DFT results

| Formula | Case | experiment | Theory | Density of states within about 0.2 eV of the Fermi level [states/eV per atom] | Spin polarisation near the Fermi level [%] | Largest spin moment on one atom [μB] | Energy relative to the unstrained cell [meV/atom] | Mean in-plane stress, positive in tension [GPa] |
|---|---|---|---|---|---|---|---|---|
| K2NiF4-type La2CoO4 | ε_biax = +1% in the (110) plane | unstrained La2CoO4 (phase not stated): ordered moment 2.9 μB (single crystal, for Co, same in both magnetic phases, not corrected for zero-point reduction, neutron diffraction) | DFT-PBE | 0.400 | -63.14 | 1.469 | 1.660 | 2.084 |